Simulation summary

monoclinic CoFe₇Si₄O₁₆ (Pc) by r²SCAN+U -> calculated density 4.41 g/cc, E_hull (compound itself excluded from the hull) 4 meV atom⁻¹
monoclinic CaLu₂ZrTe₆ (C2/m) by r²SCAN+rVV10 -> volume per atom 33.3 Å3/atom
monoclinic Th₂Cr₂C₃ (C2/m) by DFT (PBEsol) -> incompressibility 166 GPa
tetragonal Mn₂As (P4/nmm) by DFT (r2SCAN) (remark: the magnetic order is undecided) -> net magnetization 0.00 μ_B/atom
cubic Ba₂RuH₆ (Fm-3m) by r²SCAN+rVV10 -> net magnetization 0.00 μ_B/atom
hexagonal Zr₂CdN (P6₃/mmc) by DFT (PBEsol) -> net magnetization 0.00 μ_B/atom
cubic HgCd₃Te₄ (P-43m) by G0W0 with spin-orbit coupling -> calculated energy band gap 0.97 eV; vs expt.: Cd0.75Hg0.25Te (alloy, F-43m): optical gap 1.03 eV (film, electrodeposited, annealed at 300 C, optical absorption)
AlHfTaO6 (Pbcn) by DFT (r2SCAN) -> volume per atom 10.8 Å3/atom
(113)-oriented orthorhombic LiPt₂Cu₃ surface (Pmmm) by RPBE -> RPBE adsorption energy of H -0.56 eV, RPBE-calculated adsorption energy E_ads for OH -0.21 eV, RPBE ΔΔE_ads (H − OH) -0.35 eV
RbBa2PBr2 (P63/mmc) by DFT (r2SCAN) -> modulus of rigidity 13 GPa, Young's modulus 33 GPa
(101)-oriented tetragonal Zn₄PS₂Cl surface (I-42m) by DFT (r2SCAN) -> valence band maximum below the vacuum level 6.13 eV
orthorhombic Ge₂S₃ (Pnma) by hybrid DFT (HSE06) -> calculated energy band gap 0.99 eV
(211)-oriented cubic Ta₆NiOs surface (Pm-3), no spin by DFT (r2SCAN) -> γ_surf 2.96 J/m^2
tetragonal BaLuHO₂ (P4/mmm) by DFT (r2SCAN) -> modulus of rigidity 69 GPa, Young's modulus 169 GPa
Cu3SiSe4 (I-42m) by r²SCAN+rVV10 -> incompressibility 79 GPa
rhombohedral HgCd₄Te₅ (R3m) by HSE06+D3 -> volume per atom 33.5 Å3/atom
tetragonal KCa₂Y₂ZrSb₂Te₂Cl (P4/nmm) by DFT (LDA) -> net magnetization 0.00 μ_B/atom
monoclinic CsRbHf₄Zr₄N₁₀ (P2/m) by DFT (r2SCAN) -> volume per atom 13.7 Å3/atom
ThCoC2 (Amm2) by DFT (r2SCAN) -> volume per atom 13.1 Å3/atom
trigonal NaLiPt₄Al₈ (P-3m1) by DFT (r2SCAN) -> calculated energy band gap 0.00 eV
Ba4Zn4Ge19 (R3c), (11-23) surface by DFT (r2SCAN) (remark: perhaps lowered by a distortion) -> γ_surf 0.77 J/m^2
orthorhombic In₂VO₅ (Pna2₁) by r²SCAN+U -> modulus of rigidity 82 GPa, Young's modulus 213 GPa
triclinic Sr₅GdYAl(BO₃)₆ (P1) by DFT (r2SCAN) -> volume per atom 12.1 Å3/atom
triclinic Na₂Al₂Si₂Te₂Se₅S (P-1) by hybrid DFT (HSE06) -> calculated direct band gap 2.39 eV, bandgap calculated with spin–orbit coupling (SOC) 2.27 eV